First-principles data

compound & symmetry & theory & result \\
\hline
KLaFe(CN)6 & P-31c & r2SCAN & mean Bader basin volume V_Bader of K 21.5 Å³; mean Bader basin volume V_Bader of La 20.4 Å³; mean Bader basin volume V_Bader of Fe 7.8 Å³; mean Bader basin volume V_Bader of C 11.0 Å³; mean Bader basin volume V_Bader of N 23.4 Å³ \\
Ca2Pt5Cu2In & P4/mbm & r2SCAN & magnitude of the Cu quadrupole coupling constant 29.4 MHz; highest pure quadrupole resonance frequency of copper 15.0 MHz; indium electric field gradient (V_zz) -5.86 ×10²¹ V/m²; asymmetry parameter of the electric field gradient at In 0.00; magnitude of the In quadrupole coupling constant 109 MHz; highest pure quadrupole resonance frequency of indium 18.2 MHz \\